Task: estimate the HSE result for Al in an interstitial position (Al_i) in InP (in the lowest-energy configuration along its migration path) (remark: the same calculation in r2SCAN missed its lab check).
Answer: relaxation volume (charge +3, Fermi level at the valence band top) 24.0 Å³ and relaxation volume (charge +3, Fermi level at the conduction band bottom) 66.5 Å³

Q: What does harmonic transition-state theory on optB88-vdW//rev-vdW-DF2 give for the surface reaction CH3C(CH2)CH3* + O* ⟶ CH3C(CH2)CH2* + OH* on the Mo(111) slab (remark: the same calculation in rev-vdW-DF2 missed its lab check on barriers)?
A: The log10 of the forward rate constant in s⁻¹ (200 °C, per site at unit coverages) is 5.5, the log10 of the forward rate constant in s⁻¹ (300 °C, per site at unit coverages) is 6.8, the log10 of the forward rate constant in s⁻¹ (400 °C, per site at unit coverages) is 7.6 and the log10 of the backward rate constant in s⁻¹ (300 °C, per site at unit coverages) is 7.9.

Q: What does PBE0-D3(BJ) give for gaseous Cu(OEt)?
A: The Cu-O distance (centre to ligand) is 1.771 Å, the intrinsic atomic orbital charge on the central Cu is 0.59 e and the Bader charge on the central Cu is 0.56 e.

Task: estimate the ωB97M-V//r2SCAN+rVV10 result for the reaction ZrCl4* → Zr vacancy + ZrCl4(g) at a top Zr atom (originally bonded to 6 F) on (100)-oriented β-ZrF4 surface (A = 1.54 nm² per surface cell) (remark: not checked against measurements; a state may be metastable).
Answer: desorption energy of the etch product 2.36 eV

Q: What does ωB97X-D3(BJ) give for the transition state of the gas-phase protolysis Pt(MeCp)(CH3)3 + H2O2 → Pt(MeCp)(CH3)2(OOH) + CH4 (S = 0 pathway)?
A: The H-C distance (forming bond) is 1.36 Å and the H-C Mayer bond order (forming bond) is 0.50.

Q: What does r2SCAN-D4//rev-vdW-DF2 give for solid Zn(hmds)2 (molecular crystal, space group P21/c, Z = 4 in the primitive cell) (remark: the same calculation in rev-vdW-DF2 missed its lab check on differences between like compounds)?
A: The static sublimation energy (no vibrations) is 103.0 kJ/mol, the sublimation enthalpy at 298 K is 98.6 kJ/mol and the D4 dispersion part of the static sublimation energy is 77.8 kJ/mol.

Q: What does PBEsol ΔSCF on r2SCAN+rVV10 geometries give for a C atom (in C6H14O3V; bonded to H, O and 2 C; one of 2 alike) of the adsorbed product of the step O-H* + VO(OiPr)3 → O-VO(OiPr)2* + iPrOH on OH-terminated α-cristobalite SiO2(101) bearing 4.9 single Si–OH groups per square nanometer (areal coverage of 0.61 per square nanometer) (remark: not checked against measurements; the product may have lower forms)?
A: The core-level C 1s binding-energy shift (relative to C bonded to H, O and 2 C in gaseous VO(OiPr)3) is 0.19 eV.

Q: What does ωB97M-V//ωB97X-D3(BJ) give for the gas-phase dissociation ZrMe⁻ → Zr⁻ + CH3 (remark: not checked against measurements; an atom's spin-orbit lowering may be too small)?
A: The dissociation energy at 0 K is 2.93 eV.

Q: What does CCSD(T)//ωB97X-D3(BJ) give for the gas-phase dissociative electron attachment e⁻ + isoprene → CH3C(CH2)CHCH + H⁻ (parent molecule: 2-methyl-1,3-butadiene) (remark: not checked against measurements)?
A: The thermochemical threshold energy at 0 K is 4.01 eV.

Task: estimate the r²SCAN result for lanthanum-doped Al0.75Sc0.25N, hexagonal BN-like polymorph with planarity enforced, 4.17% cation-site doping (zero pressure, one Al34Sc12La2N48 SQS) (remark: the same calculation in HSE06 missed its lab check).
Answer: computed band gap (counting any defect levels) 2.22 eV

Task: estimate the HSE result for Ti-site vanadium in anatase TiO2 (global-minimum configuration found for each charge state) (remark: the supercell may bias an open shell's anisotropy; not checked against measurements).
Answer: transition level above the valence band top at a hydrostatic volume change of -1.5% (+1/0) 2.099 eV, transition level above the valence band top at -2% biaxial strain in the (001) plane (+1/0) 2.242 eV and transition level above the valence band top at -1% strain under uniaxial stress along [100] in the most favourable orientation (+1/0) 2.098 eV

Q: What does r²SCAN give for H in an interstitial position (H_i) in Ni2Si (Pnma, No. 62) (remark: not checked against measurements)?
A: The formation energy relative to that of H's most stable site (extreme Ni-rich limit, where a native defect costs no energy) is 0.72 eV, the formation energy relative to that of H's most stable site (extreme Si-rich limit, where a native defect costs no energy) is 0.33 eV and the formation energy relative to that of H's most stable site (chemical potentials midway between their two extremes) is 0.00 eV.

Task: estimate the HSE result for a regular As-As bond with added 2 H near the interface of Al2O3 on As-terminated In0.5Ga0.5As(001) (1.2 Å into the In0.5Ga0.5As from its upper (001) interface with Al2O3, arsenic-terminated (interface 1)) (remark: one site in one model; includes a wider rearrangement of the stack; this method missed its lab check).
Answer: transition level above valence band of In0.5Ga0.5As (+2/0) 0.38 eV

Q: What does ωB97M(2)//PBE0-D3(BJ) give for the gas-phase reaction InH2Cl → InH + HCl (remark: not checked against measurements)?
A: The reaction enthalpy at 298 K is 126.1 kJ/mol.

Q: What does HISS give for near-interface O vacancy in SiO2/Si(110) (3.5 Å into the amorphous SiO2 from interface 1, site bonded to 2 Si, E_F at the VBM of Si, vs. O2 molecules) (remark: one site in one model; not converged with the cell's size; not checked against measurements)?
A: The formation energy (charge +2) is 8.12 eV.

Q: What does RPBE//rev-vdW-DF2 give for SiH2Cl2(a) → SiH2Cl(a) + Cl(a) on Si-terminated NbSi2(10-12) predosed to a coverage of 5.2 I atoms/nm² (lateral cell area: 1.53 nm²) (remark: the surface itself rearranges; it binds differently on the clean surface)?
A: The energy of the transition state less that on the clean surface, both relative to the gas is 1.61 eV.